Calculated properties

Within DFT-PBEsol, monoclinic AuFeTe2 (gold iron telluride) (Cm, #8) (+1.5% uniaxial strain along [100]) is found to have a net moment of 0.00 μB/atom.
Ge3C (P-4m2) was studied in vdW-DF, where its bulk modulus equals 73 GPa.
Within mBJ, hexagonal ordered GaSe0.5S0.5 (P63mc, #186) is found to have a mean electron mass of 0.56 m_e.
Within MACE-MPA-0 (machine-learned potential), La2YSc3O9 (P3m1) is found to have a lowest optical phonon at the zone centre (negative if imaginary) of 34.40 cm⁻¹.
Within DFT-PBE, monoclinic Si2GeO6 (C2, #5) is found to have a calculated band gap of 4.67 eV.
monoclinic HfZrGe2O8 (Cm, #8) (on the lattice of HfZrTi2O8) was studied in LDA+U, where its calculated band gap equals 3.26 eV.
Within DFT-PBE, V4CN3 (Cmmm) is found to have a density of 6.078 g/cm³, a mean distance to the nearest neighbour of 2.036 Å, a lattice constant a of 5.827 Å, a lattice constant b of 8.264 Å, a lattice constant c of 2.925 Å and a mean distance from the V site to its 6 nearest neighbours of 2.065 Å.
Within WC, trigonal ordered Mg0.5Zn0.5O (P3m1, #156) (-0.75% biaxial strain in the (0001) plane) is found to have an energy relative to the unstrained cell of 1.037 meV/atom and a mean in-plane stress, positive in tension of -1.523 GPa.
orthorhombic CsGaOSe (Pmm2, #25) was studied in SevenNet-l3i5 (machine-learned potential), where its volume equals 26.1 Å³/atom.
alpha-GeTe (R3m, #160) (+3% biaxial strain in the (0001) plane) was studied in DFT-PBE, where its calculated smallest direct gap equals 0.705 eV.
Within PET-MAD-S 1.6 (machine-learned potential), trigonal Ga2AlN2P (P3m1, #156) (+0.75% biaxial strain in the (0001) plane) is found to have an energy relative to the unstrained cell of 1.273 meV/atom and a mean in-plane stress, positive in tension of 1.931 GPa.
cubic BaCaZrNbO6 (F-43m, #216) was studied in DFT-PBE, where its density of states within about 0.2 eV of the Fermi level equals 0.203 states/eV per atom.